First-principles data

formula & space group & system & functional & volume per atom [A^3/atom] \\
\hline
Sr2CaPBi & P4/mmm & - & GGA-PBEsol & 34.9 \\
TaSrH$_7$ & P2$_1$/m & under 6 GPa pressure & HSE & 8.9 \\
Sn$_2$Zn$_4$La$_3$ & C2/m & - & r²SCAN & 25.4 \\
Ni$_2$GeS$_4$ & Fd$\bar{3}$m & ε$_{biax}$ = -1.5% in the (001) plane & GGA-PBEsol & 16.2 \\
Ni$_5$Fe$_2$Mn & Cmmm & - & MACE-MPA-0 (machine-learned potential) & 11.3 \\
ordered SrRhGe$_{0.5}$Si$_{0.5}$ & P4mm & ε$_{biax}$ = -1% in the (001) plane & r²SCAN & 25.0 \\
MnBr3 & R-3 & no spin & LDA & 22.4 \\
Zn$_2$CuGe & P6$_3$/mmc & - & r²SCAN & 15.1 \\
ordered Cs$_2$CaCl$_2$I$_{0.5}$Br$_{1.5}$ & Amm2 & +1% [010] uniaxial strain & HSE & 39.7 \\
Ti3InN & Pm-3m & -0.8% uniaxial strain along [001] & LDA & 14.0 \\
HgAg$_2$Br$_2$I$_2$ & P1 & - & HSE & 36.7 \\
Ga$_5$InP$_2$As$_4$ & Pm & ε$_{biax}$ = +2.4% in the (001) plane & GFN1-xTB (tight binding) & 24.4 \\